Simulation summary

formula; system; method; remark; Gibbs free energy of the fourth intermediate (adduct) relative to the separated reactants at 25 °C [kJ/mol]; relative Gibbs energy of the post-reaction complex (25 °C, separated reactants as zero) [kJ/mol]
Ge-N scission by HCl at an oxidized Ge nitride surface (aqueous, cluster model GeF3-NHGe(OH)3); 3 more waters included explicitly, 1 mol dm⁻³ etchant with its components already associated, proceeds associatively; r2SCAN-D4/SMD//B3LYP-D4; this method missed its lab check; -61.5; -67.4